First-principles data

* monoclinic HfO2(001) (aminated, bridging NH2: 3.8 nm⁻², bridging OH: 3.8 nm⁻²), reaction N-H* + Ru(EtCp)2 → N-Ru(EtCp)* + EtCpH (Ru(EtCp)2 = bis(ethylcyclopentadienyl)ruthenium), in-plane cell area 1.06 nm², pressure of the gas 10 Pa: transition-state theory on ωB97M-V//r²SCAN+rVV10 (remark: r2SCAN+rVV10 missed its lab check on sticking probabilities; crowded by its periodic images; the slab has a lower form; with estimated vibrations) log10 k_fwd (k_fwd in s⁻¹, adsorbed reactant) at 250 °C -12.8
* clean (100) surface of TiN, reaction RuO4 → RuO3* + O* at a full inhibitor layer of methanesulfonic acid (bound by MeSO3H → CH3SO3* + ½ H2; 5.6 per nm²), in-plane cell area 1.78 nm²: r²SCAN+rVV10 (remark: not checked against measurements; from a constrained structure, not a true saddle; its electronic state is in doubt; the adsorbed precursor is ionized, so this holds only at about one per cell) Ea from the adsorbed state 4.01 eV
* methylated amorphous SiO2 (a model of SiOCH), with 2.8 Si-CH3 and 1.4 OH per nm², carrying the product of O-H* + Mo(PhEt)2 → O-Mo(PhEt)(PhEt·H)*, reaction Mo(PhEt)(PhEt·H)* + H2 → MoH(PhEt)* + PhEt·H2, in-plane cell area 1.45 nm², pressure of the gas 10 Pa: transition-state theory on HSE06-D3(BJ)//r²SCAN+rVV10 (remark: not checked against measurements; a lower path may exist; one patch of a glass that a learned potential made; the precursor's own reaction is doubtful; the slab may have a lower form) log10 of the net rate per site in s⁻¹ at 150 °C, for this reaction in the absence of competing ones -8.4, log10 of the net rate per site in s⁻¹ at 250 °C, for this reaction in the absence of competing ones -6.3, log10 of the net rate per site in s⁻¹ at 350 °C, for this reaction in the absence of competing ones -4.9, log10 of the net rate per site in s⁻¹ at 450 °C, for this reaction in the absence of competing ones -3.9
* clean Ru(0001) surface, reaction Ru(acac)3 → C15H20O6Ru* + H* (by C-H scission; Ru(acac)3 = tris(acetylacetonato)ruthenium) at a full inhibitor layer of aniline (bound by aniline → C6H6N* + ½ H2; 1.9 per nm²), in-plane cell area 1.57 nm²: r²SCAN+rVV10 (remark: not checked against measurements; the top may be a constrained point on the way into the layer) TS energy relative to separated reactants -0.65 eV, change in transition-state energy on inhibition, inhibited minus uninhibited, most favourable site on each surface 2.98 eV